When the band of the O-H stretch of hydrogen-bonded OH bonded to Hf and Si (one mode per cell) at the reacting site before the step O-HfCl3* + Me2NNH2 → O-HfCl2(NHNMe2)* + HCl (earlier: HfCl4 binds at O-H and loses Cl as HCl) on (101)-oriented alpha-cristobalite SiO2 with 4.9 Q3 Si-OH surface sites per nm² (slab model with a cell area of 1.6 nm²) is calculated with PBEsol (remark: not checked against measurements; rough, from few k-points), the infrared intensity per cell, sum of the two in-plane polarizations is 850 km/mol.